Calculated properties

rhombohedral rhodium telluride RhTe$_{2}$ (R$\bar{3}$m) was studied in DFT (r2SCAN), where its E$_{f}$ equals -0.4 eV per atom. Within AMSET, without screening, in r2SCAN with spin-orbit coupling, orthorhombic Sb$_{2}$TeSe$_{2}$ (Pnma) (temperature: 600, carriers: electrons, doping: 19) is found to have a μ$_{e}$ (AMSET, 600 K) of 15 cm2/V·s, a S (AMSET, n$_{e}$ = 10¹⁹ cm⁻³, T = 600 K) of -416 uV/K and an n-type PF_max at 600 K calculated with AMSET of 11.9 μW/(cm K²).